DFT results

Crystal; Space group; Theory; Interband ε2 (3 eV); Interband ε2 (5 eV)
monoclinic TiPd2Au6; C2/m; r2SCAN; 13; 5.7